Simulation summary

formula; symmetry; system; functional; remark; result; lab value
Se; P3_121; bismuth on a lattice site (BiSe), 1 of 27 replaced; DFT (LDA); -; substitution energy 0.0 eV; -
α-P2W; -; (100) slab, t_film = 7.4 Å; rev-vdW-DF2; -; workfunction 4.9 eV; -
ordered In0.25Al0.75N; P3m1; titanium on the indium site (TiIn), 1 of 4 replaced; DFT (r2SCAN); -; "net spin magnetic moment per cell 0.938 μB; maximum site-projected spin moment 0.262 μB"; -
Ge6N15SeSi6; R3; -; r2SCAN+D3(BJ); doubtful; maximum site-projected spin moment 0.026 μB; -
Al5As3GaSb3; Pm; -; SevenNet-l3i5 (machine-learned potential); -; "longitudinal sound speed in the polycrystalline material 4.660 km s⁻¹; polycrystalline shear wave velocity 2.387 km s⁻¹; Debye temperature from elastic constants 264.9 K"; -
Ga3ScAl2N6; P31m; -; DFT-PBE; doubtful: it includes the strain energy of another functional's geometry; formation energy -1.1 eV/atom; -
Ta3CN2; Amm2; (010) surface, 13.5 Å film; WC; -; workfunction 4.4 eV; -
alpha2-GaTi3; -; lead on the gallium site (PbGa), 1 of 6 replaced; DFT (r2SCAN); -; "lattice parameter a 5.729 Å; c-axis lattice parameter 4.656 Å; average nearest-neighbor distance at the 12-coordinate dopant site 2.913 Å; per-atom volume change ΔV/V0 2.377 %"; -
ordered ScAs0.75P0.25; Pm-3m; -; DFT-PBEsol; -; computed bandgap energy 0.0 eV; -
CHf2N2Ti; P3m1; phosphorus on the carbon site (PC), 1 of 4 replaced; DFT-PBE; doubtful: it includes the strain energy of another functional's geometry; substitution energy 1.3 eV; -
InI; Cmcm; (010) surface, 18.7 Å film; MACE-MPA-0 (machine-learned potential); -; surface formation energy 0.0 J/m2; -
O2Si; Pna2_1; (100) slab, t_film = 10.2 Å; DFT-PBEsol; -; surface formation energy 2.0 J/m2; O2Si (phase not stated): mean surface energy = 0.2577 J/m² (powder, filler surface in air, sum of dispersion and polar components, gravimetric wetting measurement)
fluorite-type CoSi2; Fm-3m; (110) surface, 5.6 Å film; DFT-PBEsol; -; surface formation energy 2.0 J/m2; -
NaTh3; Pm-3m; -; r2SCAN+SOC; doubtful; DOS within ~0.4 eV of EF 1.303 states/eV per atom; -
ZrTi2SnTe8; P2/m; sheet, 3 layers; PBE+D3(BJ); -; "⟨dNN⟩ 2.792 Å; distance between the outermost atomic planes 16.54 Å; mean layer spacing 6.463 Å"; -
CHf2Si; Pmn2_1; (100) slab, t_film = 6.4 Å; DFT-PBE; doubtful: it includes the strain energy of another functional's geometry; surface formation energy 2.0 J/m2; -